DFT results

HSE06 with spin-orbit coupling where it matters, at 300 K run on tetragonal AgIn5Te8 (space group P-42m, #111) finished: m*_DOS,e (HSE06) = 0.12 m_e
HSE06 with spin-orbit coupling where it matters, at 300 K run on BaZnBe2O4 (space group P-62c), carriers: electrons finished: m*_DOS,e (HSE06) = 0.58 m_e
HSE06 with spin-orbit coupling where it matters, at 300 K run on tetragonal AgAl3As2Te2 (space group P-4m2, #115), carriers: electrons finished: m*_DOS,e (HSE06) = 0.75 m_e
HSE06 with spin-orbit coupling where it matters, at 300 K run on AgZn2InTe4 (space group I-42m) finished: m*_DOS,e (HSE06) = 0.10 m_e